Calculated properties

the H-transfer step from adsorbed CH3CH2CH2CH3 to the Ru(10-11) surface, CH3CH2CH2CH3* → CH3CH2CH2CH2* + H* was studied in harmonic transition-state theory on RPBE//rev-vdW-DF2 (remark: the reactant is unbound in this method, so this means little), where its log10 of the forward rate coefficient in s⁻¹ at 200 °C equals 5.7, its log10 of the forward rate coefficient in s⁻¹ at 300 °C equals 6.8 and its log10 of the forward rate coefficient in s⁻¹ at 400 °C equals 7.6. SiI3CH3(ads) → SiI2CH3(ads) + I(ads) on Si-terminated TaSi2(10-12) was studied in harmonic transition-state theory on r2SCAN+rVV10//rev-vdW-DF2 (remark: the same calculation in rev-vdW-DF2 missed its lab check on barriers), where its log10 of the forward rate coefficient in s⁻¹ at 200 °C equals 8.8, its log10 of the forward rate coefficient in s⁻¹ at 300 °C equals 9.4, its log10 of the forward rate coefficient in s⁻¹ at 400 °C equals 9.9 and its reactive sticking coefficient at 300 °C (log10) equals -2.5.